First-principles data

ordered Ta₀.₅Nb₀.₅N [P6̄m2]
functional: MACE-MPA-0 (machine-learned potential)
incompressibility: 404 GPa

HfPtNiZn [I-4m2]
functional: PET-OMat-S (machine-learned potential)
incompressibility: 168 GPa

NiMoB₂ [P2₁/m]
functional: GGA-PBEsol
incompressibility: 308 GPa

Sn₆PtSr₂ [P3̄m1]
functional: GGA-PBEsol
incompressibility: 54 GPa

Cs2PdH2 [I4/mmm]
functional: r²SCAN
incompressibility: 14 GPa

ordered In₀.₂₅Ga₀.₇₅Te₀.₂₅Se₀.₅S₀.₂₅ [Pm]
functional: rev-vdW-DF2
incompressibility: 26 GPa

ordered VZn₀.₅Hg₁.₅Ga [Fmmm]
functional: PET-OMat-S (machine-learned potential)
incompressibility: 88 GPa

SnLa₃Sb₂ [Immm]
functional: GGA-PBEsol
incompressibility: 55 GPa

Zn₂Cd₄Se₅Te [Cm]
functional: Stillinger-Weber (force field)
incompressibility: 58 GPa

ZrKSe₂F [P2₁/m]
functional: SevenNet-l3i5+D3(BJ) (machine-learned potential)
incompressibility: 23 GPa

Hf2VN3 [P-3m1]
functional: SevenNet-l3i5 (machine-learned potential)
incompressibility: 231 GPa

SnPb₂SeTe₂ [P3m1]
functional: PET-MAD-S 1.6 (machine-learned potential)
incompressibility: 42 GPa

BaSrTiSnO6 [F-43m]
functional: GGA-PBEsol
incompressibility: 168 GPa

Sr₄CaCdPNBi₂ [P4mm]
functional: GGA-PBEsol
incompressibility: 42 GPa

Ti2Mo2Ru [I4/mmm]
functional: GGA-PBEsol
incompressibility: 222 GPa

InAuSc [P6̄2m]
functional: GGA-PBEsol
incompressibility: 106 GPa

Al₈LaMg₃ [P3m1]
functional: PET-OMat-S (machine-learned potential)
incompressibility: 65 GPa

Co₄FeVB₈ [C2/m]
functional: PET-OMat-S (machine-learned potential)
incompressibility: 285 GPa

Ta8Ag3Au [P1]
functional: PET-OMat-S (machine-learned potential)
incompressibility: 151 GPa

CoRhSrAs₂ [I4̄m2]
functional: PET-OMat-S (machine-learned potential)
incompressibility: 71 GPa

TaCu₂LiS₄ [P4̄2m]
functional: SevenNet-0 (machine-learned potential)
incompressibility: 23 GPa

ZrHfO₃ [C2/m]
functional: MACE-MPA-0 (machine-learned potential)
incompressibility: 124 GPa

AlZr₅HfAs₂ [Amm2]
functional: GGA-PBEsol
incompressibility: 128 GPa

Hf3ZrO [Pm-3m]
functional: MACE-MPA-0 (machine-learned potential)
incompressibility: 124 GPa

BiLi₂RbCl₆ [R3̄]
functional: r²SCAN
incompressibility: 15 GPa

Hf2Zr4S3 [P-1]
functional: PET-MAD-S 1.6 (machine-learned potential)
incompressibility: 130 GPa

ordered Mg₀.₅Zn₀.₅Te [Pmn2₁]
functional: GGA-PBEsol
incompressibility: 43 GPa

Ni6Cu4AlGa [C2/m]
functional: SevenNet-l3i5 (machine-learned potential)
incompressibility: 164 GPa

RhCoNb₆ [Pm3̄]
functional: GGA-PBEsol
incompressibility: 214 GPa

ordered GaAlSTe₀.₅Se₁.₅ [P1]
functional: GGA-PBEsol
incompressibility: 31 GPa

CuMn2S4 [Fd-3m]
functional: GGA-PBEsol
incompressibility: 114 GPa

LaScGa2 [P4/mmm]
functional: HSE06
incompressibility: 67 GPa